Simulation summary

crystal  symmetry  case  method  remark  result  experiment
La₄PdPt₃Si₄  C2  -  PBEsol+DMFT  -  largest long-lived d-shell local moment in the paramagnetic state 0.015 Bohr magnetons; maximum instantaneous local moment of a d shell 0.740 Bohr magnetons; quasi-particle mass in units of the bare band mass 1.001  -
CaRhAsF  P4/nmm  -  PET-MAD-S 1.6 (machine-learned potential)  -  modulus of rigidity (Hill average) 41.74 GPa; Young's modulus (Voigt–Reuss–Hill average) 106.4 GPa; stiffness matrix element C11 143.4 GPa; stiffness matrix element C12 57.23 GPa; stiffness matrix element C13 51.41 GPa; stiffness matrix element C33 108.7 GPa  -
orthorhombic CsPbCl₃  Pnma  -  r²SCAN0  -  computed band gap 5.19 eV  -
CaGeSeO₆  P312  (11-20) face, t_film = 4.9 Å  r²SCAN+D3(BJ)  -  ionization potential (IP) 6.79 eV  -
Sb₂AsS₂  C2/m  Bi-for-As substitution, 1/6 substitution  HSE06+D3(BJ)  -  computed largest energy gap near the Fermi level 0.371 eV; computed energy of the lowest unoccupied state relative to the highest occupied state 0.371 eV  -
MgYCu2  Fm-3m  (110) surface, 4.6 Å film  r²SCAN  -  surface energy per unit area 1.13 J/m^2  -
FeCo₂Ni  R3m  (11-20) face, t_film = 4.9 Å  GGA-PBEsol  -  DOS near EF (about ±0.2 eV) 1.130 states/eV per atom; spin polarization ratio near the Fermi energy -67.75 %; highest spin magnetic moment among all atomic sites 2.947 Bohr magnetons  -
Cs₂KRhCl₆  Fm-3m  (110) face, t_film = 11.2 Å  HSE  -  EA 3.60 eV  -
Fe2Zr3Si4  C2/m  Hf substituting for Zr (13-fold site), 1 in 9  HSE  -  DOS near EF (about ±0.4 eV) 0.330 states/eV per atom  -
BiSb3S3Te3  -  Sn substituting for Bi in a sheet, 1 in 4  HSE  -  ionization potential (IP) 5.20 eV  -
SrPo  Fm-3m  (110) face, t_film = 11.9 Å  HSE  -  computed smallest direct gap 1.598 eV  -
ReSeTe  F-43m  (110) surface, 9.0 Å film  HSE  doubtful: it includes the strain energy of another functional's geometry  surface energy per unit area 1.19 J/m^2  -
Ti6Pb2O  P-3m1  (10-10) surface, 5.1 Å film  PBEsol+DMFT  -  largest long-lived d-shell local moment in the paramagnetic state 0.468 Bohr magnetons; maximum instantaneous local moment of a d shell 1.710 Bohr magnetons; quasi-particle mass in units of the bare band mass 1.488  -
ZrNiBi  Cmcm  -  PBEsol+DMFT  -  largest long-lived d-shell local moment in the paramagnetic state 0.047 Bohr magnetons; maximum instantaneous local moment of a d shell 1.038 Bohr magnetons; quasi-particle mass in units of the bare band mass 1.076  -
Ba2CdSb2  Ibam  Li substituting for Cd, 10% Li  r²SCAN  -  cell parameter a 7.375 Å; b-axis lattice constant 14.45 Å; lattice parameter c 7.167 Å; ⟨dNN⟩ (dopant site, 4-fold coordination) 2.931 Å; per-atom volume change ΔV/V0 -0.444 %  -
Ti₃TaMo₈  Immm  Fe-for-Mo substitution (next to 4 Mo, 1 Ta and 3 Ti), 1/24 substitution  r²SCAN+rVV10  -  substitution energy 0.72 eV  -
Cu₂MnSiS₄  I-42m  neutral Si vacancy, simulation box of 32 atoms  GGA-PBEsol  -  net μ_spin per cell 16 Bohr magnetons; highest spin magnetic moment among all atomic sites 4.003 Bohr magnetons  -
D019 MoIr₃  -  (10-10) face, t_film = 4.7 Å  HSE  doubtful: it includes the strain energy of another functional's geometry  surface energy per unit area 3.17 J/m^2  -
Cd₄ZnSeTe₄  Cm  neutral Cd vacancy (site 2 of 4), simulation box of 30 atoms  HSE  -  computed largest energy gap near the Fermi level 1.640 eV; computed energy of the lowest unoccupied state relative to the highest occupied state 0.000 eV  -
Na₃BiO₄  P2/c  -  r²SCAN  -  ΔEf -1.57 eV/atom  formation enthalpy -291 kcal/mol, or -1.58 eV/atom (298 K)
Sn₂NiF₆  P-3  (10-10) face, t_film = 15.2 Å  PBEsol+DMFT  -  largest long-lived d-shell local moment in the paramagnetic state 1.935 Bohr magnetons; maximum instantaneous local moment of a d shell 1.952 Bohr magnetons  -
LaRh₂P₂  P3₂21  neutral P antisite on the Rh site (site 2 of 2), simulation box of 30 atoms  GGA-PBEsol  -  DOS near EF (about ±0.4 eV) 0.528 states/eV per atom  -
PdNi₂S₄  I4₁/amd  -  r²SCAN  -  DOS near EF (about ±0.4 eV) 0.541 states/eV per atom  -
Ge₂N₂O  Cmc2₁  Br-for-N substitution, 1/16 substitution  vdW-DF3-opt1  doubtful: it includes the strain energy of another functional's geometry  substitution energy 3.59 eV  -